First-principles data

## hexagonal La2O3, N substituting for O, charge 0, spin 1/2, on the O site with 6 La at a mean 2.73 Å, about D3d symmetry, nucleus: La with 6 O at 2.35 to 2.73 Å and 1 N at 2.76 Å, 2.76 Å from the atom with the most spin, mean of 6 alike
PBEsol on HSE06 geometries results
remark: the isotropic part lacks core polarization
isotropic ¹³⁹La hyperfine coupling a: -5.22 MHz
axial ¹³⁹La hyperfine coupling b (A∥ = a + 2b): 10.5 MHz